Simulation summary

Q: What does optB88-vdW give for Hf<sub>2</sub>TiS<sub>3</sub>Se<sub>2</sub>Te (Cm) (remark: doubtful: it includes the strain energy of another functional's geometry)?
A: The ΔE<sub>mix</sub> vs. Cm Hf<sub>3</sub>S<sub>3</sub>Se<sub>2</sub>Te and Cm Ti<sub>3</sub>S<sub>3</sub>Se<sub>2</sub>Te is 24.46 meV/atom.